## CaCu5-type YNi5
vdW-DF-cx results
average DOS within approximately ±0.4 eV of the Fermi level: 1.120 states/eV per atom
spin polarization around the Fermi energy: -22.20 %
largest single-site spin moment (m_max): 0.274 μ_B